DFT results

Crystal, Symmetry, Method, Result
CuAl5Se8, P-42m, DFT (r2SCAN), electron eff. mass (ab plane) 0.25 m₀; conduction-band effective mass along c 0.35 m₀
monoclinic K2Na2Nb2Nd4O13, C2/c, DFT (r2SCAN), conduction-band effective mass along c 14 m₀; electron effective mass along [010] 16 m₀
tetragonal F12In2Sr3, P4/mbm, DFT (r2SCAN), electron eff. mass (ab plane) 0.58 m₀; conduction-band effective mass along c 0.60 m₀
orthorhombic As2CaCdSr, Cmc2_1, r²SCAN+rVV10, conduction-band effective mass along c 0.16 m₀; me*[100] 0.19 m₀; electron effective mass along [010] 0.20 m₀
monoclinic Rb2SSeZn, P2_1/m, r²SCAN+rVV10, electron effective mass along [010] 0.21 m₀; electron effective mass perpendicular to the bc plane 0.33 m₀; conduction-band effective mass along c 0.46 m₀
orthorhombic Al2O5Ti, Cmc2_1, DFT (r2SCAN), me*[100] 1.4 m₀; electron effective mass along [010] 10 m₀
tetragonal AsCl12Cs4In, P4/mmm, r²SCAN+rVV10, electron eff. mass (ab plane) 1.4 m₀; conduction-band effective mass along c 2.0 m₀
rhombohedral AlO6Sc3, R-3, DFT (r2SCAN), electron eff. mass (ab plane) 4.2 m₀; conduction-band effective mass along c 2.4 m₀
monoclinic C10H15N5O4, P2_1, r²SCAN+rVV10, me*[100] 1.9 m₀; electron effective mass along [010] 2.2 m₀
monoclinic Ca3HfN6Zr2, C2/m, DFT (r2SCAN), electron m* at 2° relative to [10−1] 0.32 m₀; effective electron mass m*e (⊥ to that direction) 0.31 m₀
orthorhombic O7Sc3Ta, Cmcm, DFT (r2SCAN), conduction-band effective mass along c 1.1 m₀; me*[100] 1.6 m₀; electron effective mass along [010] 2.2 m₀
monoclinic C10H7Br5O2, Cc, r²SCAN+rVV10, electron m* at 2° relative to [101] 1.4 m₀; electron effective mass along [010] 2.2 m₀; electron effective mass at 20° from the a axis 24 m₀